Simulation summary

Formula & Case & Functional & Remark & Stable charge across the gap of In0.5Ga0.5As [e] \\
\hline
an As dangling bond (backed by one As, one Ga and one In) with added OH near the interface of Al2O3 on As-terminated In0.5Ga0.5As(001) & 1.3 Å into the In0.5Ga0.5As from interface 2, the lower As-terminated (001) face of In0.5Ga0.5As against Al2O3 & r²SCAN & one site in one model; shallow levels aren't counted; a lower structure may be missing; the passivant doesn't stay bonded at the defect; the defect moves or rebonds away from this site; its depth differs with its charge & -2 \\